DFT results

Mg4CuTl in I422 by PBEsol -> formation energy 0.00 eV/atom
In6PAs4Sb in P3m1 by HSE06 (remark: doubtful: it includes the strain energy of another functional's geometry) -> formation energy -0.31 eV/atom
BaAg2VS4 in I222 by PBEsol -> formation energy -0.89 eV/atom
VNb3C2N2 in P4/mmm by r2SCAN -> formation energy -0.87 eV/atom